First-principles data

crystal & system & theory & remark & ratio of the out-of-plane polarization in the middle of the film to that of the bulk [%] \\
\hline
a shorted capacitor of wurtzite AlN (0001) between Ti-ended TiN(111) electrodes & 8 cation planes thick, rock-salt TiN strained to fit the film, abrupt single-domain model, with 2/3 N added for each outermost cation at its top interface, polarized toward the top interface & r2SCAN+rVV10 & not checked against measurements & 102 \\
PbZr0.5Ti0.5O3(001) thin-film capacitor (polar tetragonal P4mm phase) with Rh-terminated RhAl(001) electrodes at zero bias (short circuit) & 16 cation planes thick, ending in (Zr,Ti)O2 below and PbO above, ordered alloy, CsCl-type RhAl strained to fit the film, abrupt single-domain model, polarized away from the top interface & r2SCAN+rVV10 & not checked against measurements; the electrode is strained by up to 5.2%; a band edge is near the Fermi level in r2SCAN+rVV10, so carriers may spill into the film & 85 \\